Computed values

At the PBEsol on HSE06 geometries level, the Bi_Ge-Va_Ge complex in diamond-cubic germanium (at the measured lattice, charge 0, spin 1/2, about Cs symmetry, nucleus: Ge with 3 Ge at 2.46 to 2.49 Å, 3.59 Å from the atom with the most spin) (remark: probably depends on the cell's size; sensitive to the k-mesh; rough, as it's sensitive to the k-mesh; the isotropic part lacks core polarization) shows an a_iso(⁷³Ge) of -0.41 MHz and a ⁷³Ge axial hyperfine parameter b (defined by A∥ = a + 2b) of 0.20 MHz.
At the optB88-vdW//rev-vdW-DF2 level, atomic I adsorbed on Ni/Si-terminated NiSi(111) precovered with 1.3 iPr-amd per nm² (1.54 nm² cell, iPr-amd: N,N'-diisopropylacetamidinate) (remark: the same calculation in rev-vdW-DF2 missed its lab check on clean surfaces; the layer rearranges into a higher form than its reference, and a lower one may exist; the clean surface's cell may differ in width) shows a change in adsorption energy relative to the clean surface (positive = weaker binding) of 0.17 eV.
At the DFT-PBEsol level, Pca2₁ Hf₀.₅Zr₀.₅O₂ with 6.25% Sn on the cation sites ((111) film at -2% biaxial strain, one quasi-random Hf15Zr15Sn2O64 cell, single domain, axis 1 the long one and 3 along the polarization as counted from fluorite) (remark: not checked against measurements) shows a piezoelectric charge constant d33,f of a clamped film, perpendicular to the film plane of -3.12 pm/V.
At the DFT-PBEsol level, chemical (antisite) disorder in cubic ruthenium monoaluminide (space group Pm-3m, cubic) (long-range order parameter 0.00, where 1 is ordered and 0 random, begun with parallel moments) (remark: a cell changed shape, which a film might not allow; it may no longer have this structure; relaxed without spin) shows a mean absolute local magnetic moment of 0.00 Bohr magnetons and a maximum magnitude of the on-site magnetic moment of 0.01 Bohr magnetons.
According to r2SCAN+rVV10, an O atom (bonded to O and Si of the surface) of adsorbed atomic O on amorphous SiO₂ surface at a coverage of 4.1 F atoms per nm² (coverage 0.69 per nm²) (remark: one small patch, and a learned potential made the glass; the surface is metastable, as it has a lower form; a bond of the surface opens) has an O–O bond distance to the substrate surface of 1.46 Å, an O–Si bond length to the surface of 1.66 Å and a Δz above the uppermost heavy atom of the adsorbate-free surface of -1.9 Å.
At the HSE06 ΔSCF on r2SCAN+rVV10 geometries level, an F atom (in C4F6; bonded to C; F-C 1.31 Å; one of 3 alike) of reacted hexafluorobutadiene (inserted into a surface Ge-Si bond) on Si₀.₅Ge₀.₅(100) with all dimers as OH–Si–Ge–H, alternating in orientation along the row (coverage 0.82 per nm²) (remark: its lab check passed, but had no case like this; one random arrangement of the alloy; other products may be lower; less sure, as electrons probably drifted into a level that the hole pulls down) shows a F 1s core-level binding energy (CLBE, from the surface's pre-adsorption vacuum level, aligned to one measured peak) of 693.05 eV.
According to LAK on r2SCAN geometries, a Zn atom (bonded to 4 O; 3.74 Å from the defect) at an O vacancy holding one H (charge -1; as H on metal; the missing O was bonded to 3 Ga; nearest metals Ga at 1.6 Å, Ga at 1.7 Å, Ga at 2.1 Å, Ga at 3.2 Å and Ga at 3.6 Å) in amorphous Ga-Zn mixed oxide with a molar Ga-to-Zn ratio of 5:1 (remark: such values missed their lab check; a learned potential made the glass; metals trap two of the electrons; the sign means little, as η is near 1) has a C_Q(⁶⁷Zn) of 18.0 MHz.
At the rev-vdW-DF2 level, the reaction Pt(MeCp)* → Pt(cyclo[C(CH2)CHCHCHCH])* + H* on Pt(111) (remark: this method missed its lab check; the barrier may be too low, as DFT didn't follow the whole path) shows a forward activation barrier from the adsorbed reactant of 0.79 eV.
According to DFT-r2SCAN, an O atom (bonded to 1 Ga and 2 Zn; 3.34 Å from the defect) at an O vacancy (charge 0; the missing O was bonded to 4 Zn; nearest metals Zn at 1.5 Å, Zn at 1.6 Å, Zn at 1.7 Å, Zn at 2.9 Å and Zn at 3.2 Å) in amorphous In-Ga-Zn oxide (In:Ga:Zn = 5:1:6) (remark: not checked against measurements; a learned potential made the glass; with the core hole its sign may differ) has an initial-state O 1s core-level binding energy shift relative to the O average in the defect-free film of -0.05 eV and an initial-state O 1s core-level shift (CLS) from the same atom's binding energy in the pristine structure of -0.06 eV.
At the RPBE//r2SCAN+rVV10 level, the reaction NH3(g) + C2H5* → NH2* + C2H6(g) (exchange with a surface group; the molecule's H atom bonds to the surface group's C atom, and the rest of the molecule stays on the surface) at a surface Al atom on otherwise uncovered AlN(10-10) (a neighbouring N bears H, 1.23 nm² cell) (remark: not checked against measurements) shows an energy of adsorption of the unreacted species (exothermic taken as negative) of -1.41 eV, an energy of the separated products relative to the separated reactants of -1.32 eV, a ΔE (separated reactants → adsorbed products, before desorption) of -1.17 eV and a desorption energy of the gas-phase product of -0.16 eV.
According to r2SCAN+rVV10, the reaction Si-O + HCl → Si-Cl + H-O of one molecule with one Si-O bond in amorphous Zn2SiO4 (at one 1.65 Å bond picked for a low transition state, with the attacked Si bonded to 4 O, and the leaving O to 1 Si and 3 Zn at angles of 89°, 121° and 123° to the bond) (remark: this method missed its lab check on reaction energies; a learned potential made the glass; other bonds change too; the search is unsure in glasses with a metal; the molecule splits at another bond first; the attacked bond doesn't fully break) has a Δ_rG at 25 °C and gas partial pressures of 1 bar each of 1.29 eV, a Δ_rG at 400 °C and gas partial pressures of 1 bar each of 1.89 eV and a Δ_rG at 900 °C and gas partial pressures of 1 bar each of 2.68 eV.
According to transition-state theory on RPBE with r2SCAN+rVV10's prefactor, a single Na adatom on Al(100) (remark: the same calculation in r2SCAN+rVV10 missed its lab check on barriers) has a hop frequency per pathway in the easiest direction at 25 °C of 1.3e+10 s⁻¹ and a hop frequency per pathway in the easiest direction at 100 °C of 3.7e+10 s⁻¹.
At the DFT-HSE06 level, Au_Al in cubic Al₄Sb₃As (space group P-43m, cubic) (an ordered alloy, with the pure elements as reservoirs) (remark: not checked against measurements) shows a defect formation energy at mid-gap of 1.83 eV, a preferred defect charge q with the electron chemical potential at mid-gap of -1 e, a formation energy at the VBM for charge state 0 of 2.11 eV, a formation energy at the VBM for charge state -1 of 2.54 eV and a formation energy at the VBM for charge state -2 of 3.44 eV.
According to harmonic transition-state theory on optB88-vdW//rev-vdW-DF2, the reaction Ni(PF3)* → Ni* + PF3* on Ni-terminated δ-Ni2Si(100) (axes b < a < c) precovered with 15.3 Si per nm² (1.05 nm² cell) (remark: the same calculation in rev-vdW-DF2 missed its lab check on clean surfaces' barriers) has a log10 k_f(200 °C) in s⁻¹ of 1.4, a log10 k_f(300 °C) in s⁻¹ of 3.6, a log10 k_f(400 °C) in s⁻¹ of 5.1 and a log10(k_rev/s⁻¹) at 300 °C, per site at unit coverages of 9.4.
At the LAK on r2SCAN geometries level, a Zn atom (bonded to 4 O at 1.96 to 2.03 Å) in amorphous In-Zn mixed oxide with a molar In-to-Zn ratio of 1:2 (defect-free, quenched sample 5) (remark: such values missed their lab check; a learned potential made the glass) shows a C_Q(⁶⁷Zn) of 21.4 MHz.
According to r2SCAN + harmonic transition-state theory, migration of the Ar interstitial in cubic purple gold (space group Fm-3m, cubic) (on the way Ar takes a site of Al and pushes that atom out, under 1 bar of Ar, as if the solution stayed dilute and no compound formed) (remark: not checked against measurements; one saddle of the network is mostly a move of host atoms, with an assumed prefactor) has a log₁₀[Φ/(atoms m⁻¹ s⁻¹)] at 100 °C of -76.5, a log₁₀[Φ/(atoms m⁻¹ s⁻¹)] at 400 °C of -34.9 and a log₁₀[Φ/(atoms m⁻¹ s⁻¹)] at 800 °C of -15.6.